When a Pca2_1 ZrO2 (011) slab in vacuum (8 cation layers) (polar axis c, at -3% biaxial strain, with 1 × (OH⁻ added on the positive face and H⁺ added on the negative face) per 36 Å² cell) is calculated with r2SCAN+rVV10 (remark: not checked against measurements), the σxx of the identically strained bulk (x ∥ 5.12 Å in-plane lattice vector, tensile > 0) is -12.80 GPa, the bulk stress σyy at the same strain (y in-plane and perpendicular to the 5.12 Å cell edge, tension positive) is -10.58 GPa and the unsigned in-plane shear stress of the strain-matched bulk in the direction of the 5.12 Å cell edge is 0.00 GPa.